First-principles data

Q: What does r²SCAN give for Ge on As's site at the perfect screw dislocation in GaAs (F-43m) (Burgers vector 1/2⟨110⟩, line along ⟨110⟩, core structure: glide set, reconstructed with a double period, one defect per 16.0 Å of line)?
A: The shortest interatomic distance from Ge in the bulk crystal (charge state -1) is 2.40 Å and the Löwdin atomic charge on Ge in the bulk (q = -1) is -0.16 e.